First-principles data

N replacing O near the interface of an amorphous HfO₂ layer on amorphous In₃GaZn₂O₈, interface 1, depth 2.6 Å into a-In₃GaZn₂O₈, CN(In) = 3, CN(Zn) = 1
functional: HSE06 hybrid DFT
remark: one site in one model; the glass itself may hold the carrier; includes a wider rearrangement of the stack; not converged with the cell's size; its depth differs with its charge; this method missed its lab check; includes rebonding
vertical defect level above the valence band edge of amorphous In₃GaZn₂O₈, charge state +4 to +5: -0.14 eV
lattice relaxation energy following the vertical +4 → +5 transition: 1.88 eV
mass-weighted structural difference between the equilibrium geometries in charge states +5 and +4: 13.0 amu^½ Å